When surface-bound CO2 on aluminum-terminated Al3Ti(110) is calculated with r²SCAN+rVV10//rev-vdW-DF2 (remark: the same calculation in rev-vdW-DF2 missed its lab check on binding energies), the harmonic free energy of adsorption at 10 Pa (200 °C) is 0.31 eV, the harmonic free energy of adsorption at 10 Pa (300 °C) is 0.55 eV and the harmonic free energy of adsorption at 10 Pa (400 °C) is 0.79 eV.
We ran r²SCAN on a Ni_Mo center in orthorhombic molybdenum mononitride (Pnma, No. 62) and found that its Bader charge of Ni is 0.94 e, its magnetic moment of Ni is 1.27 μB, its relaxation volume is -2.2 Å³, its shortest Ni-N distance is 2.13 Å and its shortest Ni-Mo distance is 2.76 Å.
When atomic Cl adsorbed on θ-TaN(0001), with a full layer of NH in the places of the next N (coverage 1.12 per nm²) is calculated with r²SCAN+rVV10 (remark: an idealized termination), the shortest hydrogen bond (N-H···Cl, from the surface's H to the acceptor) is 2.09 Å.
We ran rev-vdW-DF2//r²SCAN+rVV10 on the reaction B2H6(g) → BH3* + BH3(g) (dissociative adsorption) at the two atoms of one dimer (bare Ge and bare Ge) on otherwise Cl-passivated Ge(001)-2×1 surface (periodic surface cell, 2.56 nm²) (remark: r2SCAN+rVV10 missed its lab check on barriers; the products lie above the transition state; the saddle covers only part of the step) and found that its activation barrier (from the adsorbed state) is 0.95 eV, its transition-state energy (relative to the separated reactants) is 0.45 eV and its overall barrier (largest rise from any state to a later one, desorption included) is 1.41 eV.
When the dissociation of adsorbed SiF3CH3 into adsorbed SiF2CH3 and F on the Ni/Si-terminated NiSi(111) surface is calculated with harmonic transition-state theory on RPBE//rev-vdW-DF2 (remark: the reactant is unbound in this method, so this means little), the log10 of the forward rate constant in s⁻¹ (200 °C) is -0.2, the log10 of the forward rate constant in s⁻¹ (300 °C) is 1.8 and the log10 of the forward rate constant in s⁻¹ (400 °C) is 3.2.
When oxygen vacancy in amorphous mixed Ga–Zn oxide, metal ratio Ga:Zn = 5:1 (mean over samples, Fermi level at the conduction band minimum, against ½O2) is calculated with HISS (remark: a learned potential made the glass; not checked against measurements), the lowest formation energy plus long-range migration barrier (charge +2) is 6.16 eV.
When *SiI3OH → *SiI3 + *OH on the Si-terminated (112) facet of tetragonal-phase MoSi2 is calculated with RPBE//rev-vdW-DF2 (remark: only an estimate, as no saddle converged; further bonds break past the saddle), the energy of the transition state relative to the gas-phase reactant is 0.28 eV.
When wurtzite Al0.83Sc0.17N with Gd on 16.7% of the cation sites (stress-free, one quasi-random Al32Sc8Gd8N48 cell) is calculated with r²SCAN+rVV10, the mean Born effective charge of N (perpendicular to c) is -2.80 e and the mean Born effective charge of N (along c) is -2.93 e.
When the aqueous cleavage of the Si-N bond of Si(OH)2-NH in the ring Si(OH)2NH(SiH2NH)2 (a cluster model of silicon nitride) by F⁻ (3 additional explicit water molecules, 1 M etchant, associative mechanism) is calculated with LC-ωPBE-D3(BJ)/SMD//B3LYP-D4 (remark: this method missed its lab check; ωB97M-V's Si-N barriers are far below those from measured etch rates), the Gibbs energy barrier at 25 °C (largest rise from the reactants or any minimum reached first) is 72.5 kJ/mol and the log10 of the Eyring rate per bond in s⁻¹ (25 °C, 1 mol/L of etchant) is 0.1.
When an O atom (bonded to 2 In and 1 Zn at 2.00 to 2.18 Å) in amorphous InGaZnO4 of low density (5.24 g/cm³) (defect-free, quenched sample 2) is calculated with LAK on r²SCAN geometries (remark: such values missed their lab check; a learned potential made the glass), the quadrupole coupling C_Q of ¹⁷O is 5.09 MHz.
When the gas-phase dissociative ionization e⁻ + AlH(NMe3) → AlH⁺ + NMe3 + 2 e⁻ is calculated with r²SCAN-D4//ωB97X-D3(BJ) (remark: not checked against measurements), the thermochemical threshold energy at 0 K is 8.80 eV.
When a C atom (in C3H5O; bonded to O and C, and to Co of the surface) of reacted EtCOOH (split into C3H5O (on Co and Si) and OH (on Si)) on bare CoSi2(111) slab whose topmost trilayer is Si–Co–Si (at a coverage of 0.91/nm²) is calculated with PBEsol ΔSCF on r²SCAN+rVV10 geometries (remark: not checked against measurements; other products may be lower), the core-level C 1s binding-energy shift (relative to C bonded to 2 O and C in gaseous EtCOOH, after adding the adsorbate-free surface's work function) is -4.48 eV.
When perovskite SrTiO3 with 1 Ca substituting for Ti and 1 O vacancy per 4 formula units (most stable ordering identified (Cm), optimized at zero stress) is calculated with r²SCAN+rVV10 (remark: not checked against measurements; the perovskite cell is partly reconstructed), the mean bond length of Sr is 2.664 Å, the shortest bond of Sr is 2.524 Å, the effective coordination number of Sr is 8.7, the largest displacement of Sr from its ideal site is 0.45 Å, the mean bond length of Ti is 1.901 Å and the shortest bond of Ti is 1.784 Å.
When tricarbonyl(trimethylenemethane)ruthenium adsorbed on a full inhibitor layer of butylamine (bound by BuNH2 → C4H11N*; 1.7 per nm²) on amorphous Si3N4 with 4.3 NH2 and 4.3 NH per nm² (1.16 nm² cell) is calculated with transition-state theory on optB88-vdW//r²SCAN+rVV10 (remark: not checked against measurements; one patch of a glass that a learned potential made; the reference layer relaxed to a lower form; the slab has a lower form; with estimated vibrations), the Arrhenius activation energy of molecular desorption (250 °C) is 0.87 eV, the log10 of the rate constant of molecular desorption in s⁻¹ (150 °C) is 7.2, the log10 of the rate constant of molecular desorption in s⁻¹ (250 °C) is 9.2 and the log10 of the rate constant of molecular desorption in s⁻¹ (350 °C) is 10.5.
When the first intermediate in the aqueous cleavage of the Si-N bond of Si(NHSiH3)2(OH)-NHSiH3 (a cluster model of silicon nitride) by OH⁻ with N(CH3)4⁺ (3 further explicit waters, etchant at 1 mol/L, its parts already together, associative path; at this point: adduct) is calculated with ωB97M-V/SMD//B3LYP-D4, the Si-N Wiberg bond order (bond to the leaving group) is 0.71, the intrinsic atomic orbital charge on the central Si is 1.72 e and the intrinsic atomic orbital charge on the leaving N is -1.17 e.
We ran B2GP-PLYP-D3(BJ)//ωB97X-D3(BJ) on the gas-phase dissociation SnCl3(dmae) → SnCl2(dmae) + Cl (dmae: 2-dimethylaminoethoxo) (remark: not checked against measurements) and found that its bond dissociation energy at 0 K is 3.55 eV.